DFT results

Ta(110) with 4.9 Cl/nm² on the terrace, etch step *TaO + *Cl → TaOCl(g) (the Ta is an adatom, and takes Cl from the terrace), 1.23 nm² slab cell / r2SCAN+rVV10 (remark: other bonds change too) / Bader charge of the reacting Ta atom at the transition state: 0.58 e / Bader charge of the reacting Cl atom at the transition state: -0.73 e